Crystal  Symmetry  Case  Functional  Result
(001) Rb2RuO4 surface  Pnma  -  DFT-r2SCAN  surface energy σ 0.24 J/m^2
HfMn3  P3m1  -  r2SCAN, from the optical spectrum  free-carrier plasma energy 0.89 eV
(211) Hf3ZrO surface  P-1  -  DFT-r2SCAN  work function 3.43 eV
PbLa3O6  C2/c  -  DFT-HSE06  calculated electronic band gap 2.65 eV
double perovskite La2NiTiO6  -  -  r2SCAN+U  mean free path at which the normalized cumulative κ_ph reaches 0.5 at 300 K in r²SCAN+U BTE calculations 74.3 nm; 4-phonon to total scattering rate ratio τ_4ph⁻¹/τ_tot⁻¹ for heat-carrying modes (phonon BTE, r2SCAN+U, 300 K) 5.0 %
CdGaBO4  I-4  -  DFT-r2SCAN  calculated electronic band gap 3.13 eV
ScTi2N3  P-3m1  spin-orbit: if heavy  DFT-r2SCAN  ω_log (r2SCAN, with any SOC correction) 34.3 meV; London magnetic penetration depth of the defect-free crystal (r2SCAN plus any SOC correction) 48 nm; intrinsic coherence length ξ_0 (r²SCAN, SOC-corrected where applicable) 101 nm; r2SCAN Fermi-surface spread of the superconducting gap Δ_k, including any spin-orbit correction 40 %; r2SCAN λ⟨ω²⟩ with spin-orbit correction where applied 1081 meV²
orthorhombic NdCoO3  Pnma  -  r2SCAN with the gap of HSE06, with independent particles  Im(ñ) of the film at 248 nm 0.92; refractive index n of the film at 248 nm 2.25